Within GLLB-SC, vanadium(V) oxide arsenate (VAsO5) (P-1, triclinic) (under biaxial strain of +3% in the (001) plane) (remark: doubtful) is found to have an electron effective mass of 5.94 electron masses.
Within DFT-LDA, FeAsS (P21/c) (-2% biaxial strain in the (100) plane) is found to have an electron effective mass of 2.38 electron masses.